Computed values

monoclinic NaTlBaO3 in Cc, No. 9 by r²SCAN → shear modulus 30 GPa, tensile modulus 80 GPa
tetragonal Be7TlSn8As16 in I-4, No. 82 by r²SCAN → shear modulus 33 GPa, tensile modulus 84 GPa
orthorhombic LaGeSb in Cmcm, No. 63 by r²SCAN → shear modulus 41 GPa, tensile modulus 103 GPa
cubic ThTaN3 in Pm-3m, No. 221 by r²SCAN → shear modulus 151 GPa, tensile modulus 379 GPa